{"formula": "In2SeS", "sg": "P-6m2", "xc": "PBE+D3", "remark": "without LO-TO splitting", "highest zone-center phonon [cm-1]": 272}
{"formula": "CdHg3Se4", "sg": "P-43m", "case": "-1.5% biaxial strain in the (001) plane, other dimensions held", "xc": "PET-MAD-S 1.6 (machine-learned potential)", "remark": "without LO-TO splitting", "highest zone-center phonon [cm-1]": 184}
{"formula": "HfZr2Nb2N5", "sg": "Cm", "xc": "PET-MAD-S 1.6 (machine-learned potential)", "remark": "without LO-TO splitting", "highest zone-center phonon [cm-1]": 544}
{"formula": "L10 NiFe", "sg": "P4/mmm", "case": "+1.8% [110]/[001] shear strain", "xc": "PBEsol", "remark": "without LO-TO splitting", "highest zone-center phonon [cm-1]": 302}
{"formula": "GaAlNP", "sg": "P3m1", "xc": "PBE", "remark": "without LO-TO splitting", "highest zone-center phonon [cm-1]": 526}
{"formula": "Sc3InN4", "sg": "Pm-3m", "case": "pressurized to 15 GPa", "xc": "r2SCAN", "remark": "without LO-TO splitting", "highest zone-center phonon [cm-1]": 596}
{"formula": "elpasolite Cs2NaBiF6", "sg": "Fm-3m", "case": "at the lattice parameters of Cs2NaYF6", "xc": "PET-MAD-S 1.6 (machine-learned potential)", "remark": "without LO-TO splitting", "highest zone-center phonon [cm-1]": 460}
{"formula": "Ni2Co5Pt3", "sg": "P3m1", "xc": "PET-OMat-S (machine-learned potential)", "remark": "without LO-TO splitting", "highest zone-center phonon [cm-1]": 291}